Calculated properties

a-SiO2 after densification, one HF molecule, at one cell's bottleneck, in a ring of 9 Si and 9 O atoms, centred 1.9 Å from the nearest atom of the undisturbed glass, closest contact H to O 1.55 Å
functional: PBE0-D3(BJ) on r2SCAN+rVV10 geometries
remark: not checked against measurements; the glass is a bond-switching model; a lower path may be missing
barrier to permeation (highest point of the easiest path through the glass, relative to the free gas): 0.69 eV
barrier to diffusion (highest point of the easiest path through the glass, relative to the lowest site): 0.99 eV

fluorinated m-HfO2(-111) slab with 18.3 F atoms per nm² of surface, surface F atom (bonded to Hf; 0.5 Å below the adsorbate-free surface's top heavy atom) beside intact adsorbed trisilylamine, surface coverage 0.76 nm⁻²
functional: PBEsol ΔSCF on r2SCAN+rVV10 geometries
remark: its lab check passed, but had no case like this; the surface is metastable, as it has a lower form; a bond of the surface opens
core-level F 1s binding energy (from the vacuum level of the adsorbate-free surface, calibrated to one measured line): 691.03 eV